Calculated properties

Ag2Sb2TeSe [#26], 1 + 1 superlattice by r²SCAN → DOS near EF (about ±0.4 eV) 0.094 states/eV per atom
Hf4AgHgN2 [#164], 2 + 2 superlattice by r²SCAN → DOS near EF (about ±0.4 eV) 0.399 states/eV per atom
L12 TiPd3 [Pm-3m] by LDA (remark: doubtful: the average over energy may be far from the value at the Fermi level itself, and can even change the other way) → DOS near EF (about ±0.4 eV) 0.928 states/eV per atom
CoFeAl4 [P4/mmm] by HSE06 → DOS near EF (about ±0.4 eV) 0.072 states/eV per atom, spin polarisation near the Fermi level 99.06 %, highest spin moment of any atom 1.226 μ_B
ZrNi2Ge2 [#139] by r²SCAN → DOS near EF (about ±0.4 eV) 0.615 states/eV per atom
ReAuGa2 [#51] by PBEsol → DOS near EF (about ±0.4 eV) 0.449 states/eV per atom
Mo2RhCo [#123] by HSE06 → DOS near EF (about ±0.4 eV) 0.460 states/eV per atom
CrB-type YGe [Cmcm] by PBEsol → DOS near EF (about ±0.4 eV) 0.510 states/eV per atom
CuAl4 [#12] by r²SCAN → DOS near EF (about ±0.4 eV) 0.340 states/eV per atom
Cr2NiB2 [#71] by PBEsol → DOS near EF (about ±0.4 eV) 0.635 states/eV per atom
LaCoGa2Bi [#123] by vdW-DF → DOS near EF (about ±0.4 eV) 0.754 states/eV per atom, G_Hill 21.56 GPa, VRH Young's modulus 56.87 GPa, second-order elastic constant C11 114.4 GPa, second-order elastic constant C12 36.99 GPa, second-order elastic constant C13 23.62 GPa
Ca2HfTiSb4 [P2/m], 1 + 1 superlattice by r²SCAN → DOS near EF (about ±0.4 eV) 0.324 states/eV per atom
MoRuSi [#62] by HISS → DOS near EF (about ±0.4 eV) 0.307 states/eV per atom
Hf4C [#221] by HSE03 → DOS near EF (about ±0.4 eV) 1.032 states/eV per atom
Mg4RhNi2Ag [#166] by PBEsol → DOS near EF (about ±0.4 eV) 0.454 states/eV per atom
MoS2 [R-3m] by r2SCAN-L → DOS near EF (about ±0.4 eV) 0.479 states/eV per atom